Calculated properties

According to r2SCAN+rVV10, the reaction [C6H6N]* + MoCl5 → Cl* + [C6H6N]MoCl4* at a full inhibitor layer of aniline (bound by aniline → C6H6N* + ½ H2; 3.7 per nm²) on clean (110) surface of copper (1.08 nm² supercell) (remark: not checked against measurements) has a ΔE, separated reactants → adsorbed products of -1.60 eV.

At the HSE06-D3(BJ)//r2SCAN+rVV10 level, H2 adsorbed on hydroxylated monoclinic ZrO2(-111), with 4.5 bridging OH per nm², carrying the product of Ru(dmbd)(CO)3 → Ru(dmbd)(CO)2* + CO (1.33 nm² supercell) (remark: not checked against measurements) shows a molecular E_ads, negative for exothermic adsorption of -0.21 eV.